| crystal | space group | system | functional | remark | result |
|---|---|---|---|---|---|
| B- and P-doped silica glass with B:P:Si = 3:2:14 (simulated as Si$_{28}$B$_{6}$P$_{4}$O$_{75}$) | - | reaction B-O + NH3 → B-NH2 + H-O of one molecule with one B-O bond, one representative bond, r = 1.37 Å, attacked atom B (neighbors O ×3), leaving atom O (neighbors B ×1, Si ×1, bond angle 138°) | PBE0-D3(BJ) on r2SCAN+rVV10 geometries | barely checked against measurements; the glass is a bond-switching model; probably about 0.2 eV too low, to judge by coupled cluster on molecules | transition-state energy relative to the gas-phase molecule and pristine glass 0.97 eV; barrier height from the molecule's lowest-energy configuration adjacent to the bond 1.70 eV |
| one added water molecule (whole or as two hydroxyls) in amorphous InGaZnO4 of low density (5.53 g/cm³) | - | at a site beside a void where it rests at charge 0 as two hydroxyls, with O bonded to Ga at 1.97 Å, Zn at 2.01 Å, and O bonded to Ga at 1.90 Å, Ga at 1.91 Å | DD-PBE0 | a learned potential made the glass; not checked against measurements, and a related check on crystals missed; one site in one model; includes a lasting rearrangement of the glass | energy difference ΔE (two hydroxyls minus intact molecule) -0.28 eV |
| initially unpassivated molybdenum (110) surface with bromine adsorbed to an areal density of 4.8 atoms/nm² | - | A = 0.84 nm² per surface cell | r2SCAN+rVV10 | - | avg. Bader partial charge prior to modification, surface Mo binding 1 added Br -0.07 e; ⟨q$_{Bader}$⟩ after modification, surface Mo coordinated by 1 added Br 0.12 e; initial mean bond distance to back-bonded Mo neighbours, intact bonds, for surface Mo that takes up 1 added Br 2.695 Å; ⟨d(Mo–Mo)⟩ of the intact back bonds after modification for surface Mo bonded to 1 of the added Br atoms 2.703 Å |
| aluminum nitride | - | Al vacancy, lowest-energy configuration for each charge state | r²SCAN | not checked against measurements | lowest of the three principal elastic dipole components, charge -1, Fermi level pinned to the VBM (positive = lattice dilation) -3.3 eV; median eigenvalue of P$_{ij}$ for q = -1 and E$_{F}$ = E$_{v}$ (positive = lattice expansion) 7.7 eV; largest elastic dipole eigenvalue at charge -1, Fermi energy at the valence-band maximum (positive if the lattice expands) 11.4 eV |
| amorphous Al$_{2}$O$_{3}$ film surface with an areal OH density of 7.2/nm² | - | reaction Si2H6 → SiH2(SiH3)* + H*, slab cell with a surface area of 1.11 nm² | optB88-vdW//r2SCAN+rVV10 | r2SCAN+rVV10 missed its lab check on barriers; a lower path may exist; one patch of a glass that a learned potential made; the saddle may be that of another motion; the slab has a lower form | transition-state energy relative to the separated reactants 0.79 eV |
| tungsten disilicide | - | [3$\bar{3}$1] step on the (110) surface, C11b structure, unreconstructed, one layer high, from the vicinal (4 3 -3) surface with terraces 7.9 Å wide | PBEsol | - | step relaxation energy per period (unrelaxed minus relaxed) 282 meV; number of extra broken bonds per step period relative to the terraces (3.13 Å cutoff) 6; period along the step edge 7.84 Å; ledge height 2.27 Å |
| β-gallium(III) oxide | C2/m | substitutional Ag on the Ga site, Ga sublattice position coordinated by 6 O atoms, mean separation 2.00 Å, total spin magnetization 1 μB (charge state +1), 2 μB (charge state 0) | DD-r2SCAN | such values missed their lab check | vertical emission energy for radiative capture of an electron by the defect in charge state +1 2.97 eV; optical ionization energy (vertical) for electron detrapping from charge 0 5.02 eV |
| beta-silicon nitride | - | C-vacancy pair ($\mathrm{C_{Si}}$–$\mathrm{V_{N}}$), charge 0, spin 1/2, on the N site with 3 Si at a mean 1.73 Å, about Cs symmetry, nucleus: N with 1 C at 1.46 Å and 2 Si at 1.76 to 1.78 Å, 1.46 Å from the atom with the most spin, mean of 2 alike | r2SCAN on HSE06 geometries | in a test radical the isotropic part was over 25% off the all-electron value | isotropic hyperfine parameter A$_{iso}$ of ¹⁴N 2.42 MHz; axial part b of the ¹⁴N hyperfine interaction (A∥ = a$_{iso}$ + 2b) 2.85 MHz |
| Σ37 (743)[-111] symmetric tilt grain boundary in CsCl-type RhAl | - | - | r2SCAN + Landauer transport | this method missed its lab check on pure metals' clean boundaries; may depend on the cell's size; may not be converged | specific resistance 2.88 fΩ m²; average electron reflection coefficient 55.1 %; Landauer conductance per unit area 0.1914 ×10¹⁵ S/m² |
| the gas-phase reaction Al(CH3)Cl2 → Al(CH3)Cl + Cl | - | - | r2SCAN-D4//PBE0-D3(BJ) | not checked against measurements | ΔH_298K of reaction 488.6 kJ/mol |
| near-interfacial V_O in an amorphous Al$_{2}$O$_{3}$/InGa$_{3}$Zn$_{2}$O$_{8}$ bilayer, both layers amorphous | - | at a depth of 0.4 Å in amorphous Al$_{2}$O$_{3}$ from interface 2, with 2 Al, 1 Ga and 1 In nearest neighbors | r²SCAN | one site in one model; one charge is only metastable; a nearby site is lower; a lower state of another sort isn't counted; includes a wider rearrangement of the stack; not converged with the cell's size; a lower structure may be missing; the same calculation in HSE06 missed its lab check | (+2/0) charge transition level above the VBM of amorphous InGa$_{3}$Zn$_{2}$O$_{8}$ 2.60 eV |
| gas-phase reaction Si(CH3)3(NHSi(CH3)3) + Si(OH)(OSiH3)3 → Si(OH)(CH3)3 + Si(CH3)3(NHSi(OSiH3)3) | - | second reactant: a molecular model of a lone silanol; surface modeled: silica | PBE0-D3(BJ)//ωB97X-D3(BJ) | not checked against measurements | activation enthalpy ΔH‡ at 298 K for the singlet pathway from isolated reactants 83.0 kJ/mol |